First-principles data

## Fe1 O8 Sn2 Ta1 (space group Immm, no. 71)
GGA-PBEsol results
remark: not the ground state
θD from the mean sound velocity: 516.5 K

## Y2Mn2Ga2B (space group C2/m)
HISS results
remark: doubtful: it relaxed to a cell whose proportions differ from the given one's by over 8%
V/N: 16.8 Å³ per atom